| crystal | space group | case | theory | result |
|---|---|---|---|---|
| InB4Sb5 | Cm | Si substituting for B (site 2 of 2), 1 in 12 | r2SCAN meta-GGA | unit-cell edge length a 6.797 angstrom; b-axis lattice constant 19.74 angstrom; c-axis lattice parameter 3.906 angstrom; average distance from the dopant site to its 4 nearest neighbors 2.573 angstrom; volumetric strain based on volume per atom 2.957 % |
| CuBa2PoO6 | Fm-3m | Te incorporated on the Po sublattice, sublattice concentration 1/4 | r2SCAN meta-GGA | unit-cell edge length a 8.230 angstrom; average distance from the dopant site to its 6 nearest neighbors 1.940 angstrom; volumetric strain based on volume per atom -1.083 % |
| Fe2LaSi | R3m | - | DFT (PBEsol) | unit-cell edge length a 3.910 angstrom; c-axis lattice parameter 15.73 angstrom; density 6.664 g/cm^3; mean nearest-neighbour (NN) spacing 2.488 angstrom; minimum interatomic distance 2.276 angstrom |
| CuLuO2 | R-3m | Zr incorporated on the Lu sublattice, sublattice concentration 1/7 | r2SCAN meta-GGA | unit-cell edge length a 3.436 angstrom; c-axis lattice parameter 16.92 angstrom; average distance from the dopant site to its 6 nearest neighbors 2.192 angstrom; volumetric strain based on volume per atom -0.352 % |
| SnMn4Ti | F-43m | - | DFT (PBEsol) | unit-cell edge length a 6.734 angstrom |
| Ge3O4 | Pbam | - | HSE06 hybrid DFT | unit-cell edge length a 7.521 angstrom; b-axis lattice constant 8.362 angstrom; c-axis lattice parameter 2.903 angstrom; density 5.128 g/cm^3; mean nearest-neighbour (NN) spacing 1.921 angstrom; minimum interatomic distance 1.903 angstrom |
| Pd2PtRu3Si3 | Pm | - | r2SCAN meta-GGA | unit-cell edge length a 6.095 angstrom; b-axis lattice constant 3.771 angstrom; c-axis lattice parameter 6.165 angstrom |
| Mn2TiSe4 | P1 | - | r2SCAN meta-GGA | unit-cell edge length a 3.700 angstrom; b-axis lattice constant 6.588 angstrom; c-axis lattice parameter 7.139 angstrom |